DFT results

Task: estimate the DFT-LDA result for a freestanding sheet of zirconium telluride ZrTe2 (P-3m1) (2 layers).
Answer: density of states within about 0.2 eV of the Fermi level 0.333 states/eV per atom

Q: What does GGA-PBEsol give for the (110) facet of Ir-Ni-Cu compound IrNi2Cu (Pmmm) (8.4 Å film)?
A: The density of states within about 0.2 eV of the Fermi level is 1.648 states/eV per atom.

Q: What does r2SCAN meta-GGA give for the (001) facet of Ag-Cu-Sn compound AgCuSn (I4/mmm) (6.3 Å film)?
A: The density of states within about 0.2 eV of the Fermi level is 0.225 states/eV per atom.

Task: estimate the GGA-PBEsol result for the (11-20) facet of ruthenium palladium silicide RuPdSi4 (R-3m) (8.0 Å film).
Answer: density of states within about 0.2 eV of the Fermi level 0.561 states/eV per atom